* SrTi$_2$Nb$_2$O$_6$ (space group P4/mmm, no. 123), at: A: r²SCAN, harmonic r2SCAN frequency of the lowest optical mode at Γ (negative values denote imaginary frequencies) 72 cm^-1, r2SCAN frequency of the highest-lying Γ phonon before the LO-TO correction 647 cm^-1, lowest wavenumber of the cell-doubling phonons calculated with r2SCAN (negative if imaginary) -132 cm^-1, frequency of the leading phonon instability in r²SCAN (negative, 0 if no mode is unstable) -132 cm^-1, maximum phonon frequency (r2SCAN) 726 cm^-1, lowest phonon at A (negative if imaginary) by r2SCAN -132 cm⁻¹
* Sn4SiSe6 (space group Cc): r²SCAN+rVV10 volume 29.6 Å³/atom
* Mg$_2$PtSi$_2$ (space group C2/m, no. 12), (20-1) slab: r2SCAN surface energy 1.04 J/m²
* KOsF$_6$ (space group R-3, no. 148): r2SCAN shear modulus 12 GPa, Young's modulus E 30 GPa
* K$_2$Sn$_2$S$_5$ (space group C2/c, no. 15): the Bethe-Salpeter equation for an X-ray absorption spectrum (on r²SCAN's bands) (remark: at one of S's 3 sites) σ$_{abs}$ at the first S K-edge XAS peak (BSE) 0.25 Mb
* Cu$_2$MgSiTeSe$_3$ (space group Cm, no. 8): r2SCAN E$_f$ -0.55 eV per atom
* AgGa$_5$S$_8$ (space group P-4, no. 81): HSE06 calculated smallest valence-to-conduction band separation at the same k-point 2.15 eV, calculated electronic band gap E$_g$ with SOC included 2.12 eV, ρ 3.90 g/cc, energy relative to competing phases 25 meV per atom
* Pt$_4$Ag$_7$ (space group Cm, no. 8): r²SCAN, intrinsic part, bands filled at 300 K SHC for spin along the spin-current direction (r2SCAN) 376 ħ/e S/cm, r2SCAN SHC 804 ħ/e S/cm